Ir4Ni5 [I4/mmm] | DFT-LDA | electronic density of states near the Fermi level (within about 0.4 eV): 1.481 states/eV per atom
Cu8O7 [I-4m2], neutral O vacancy (site 5 of 5), 30-atom cell | HSE | electronic density of states near the Fermi level (within about 0.4 eV): 0.055 states/eV per atom | near-E$_F$ spin polarization: -99.98 % | M$_{tot}$ per cell: 10 μB | largest on-site spin moment: 0.741 μB
Ti$_2$V$_2$AlN$_3$ [P6$_3$/mmc], O-for-N substitution (next to 6 Ti), 16.7% O | GGA-PBEsol | electronic density of states near the Fermi level (within about 0.4 eV): 0.522 states/eV per atom
MgLa2IrRh2Ga4 [I212121] | OFR2 | electronic density of states near the Fermi level (within about 0.4 eV): 0.711 states/eV per atom
ordered YAs$_{0.75}$Sb$_{0.25}$ [Cmmm], Ge-for-Sb substitution, 1 in 4 | r2SCAN+SOC | electronic density of states near the Fermi level (within about 0.4 eV): 0.181 states/eV per atom
Ru2CoCu4Al [R3m] | r2SCAN+rVV10 | electronic density of states near the Fermi level (within about 0.4 eV): 0.539 states/eV per atom | near-E$_F$ spin polarization: -6.33 % | largest on-site spin moment: 2.100 μB
MgHf$_2$Zr [P4mm], Ca-for-Mg substitution, 1 in 9 | r2SCAN+SOC | electronic density of states near the Fermi level (within about 0.4 eV): 0.893 states/eV per atom
BaAg2BiAs [P4/nmm], Sr substituting for Ba, 1 in 8 | HSE03 | electronic density of states near the Fermi level (within about 0.4 eV): 0.220 states/eV per atom
Hf$_2$AuSi$_2$ [P4/mbm] | r²SCAN | electronic density of states near the Fermi level (within about 0.4 eV): 0.370 states/eV per atom
ZrHfTa$_3$Co [I4/mmm] | GGA-PBEsol | electronic density of states near the Fermi level (within about 0.4 eV): 1.103 states/eV per atom | ZrHf$_4$Co–ZrTa$_4$Co mixing energy (P4/mmm endmembers as reference): 8.607 meV/atom
ScMoB$_2$ [Amm2], neutral Mo-site vacancy, 28-atom cell | HSE | electronic density of states near the Fermi level (within about 0.4 eV): 0.349 states/eV per atom
TaAlB [C2/c] | MS0 | electronic density of states near the Fermi level (within about 0.4 eV): 0.343 states/eV per atom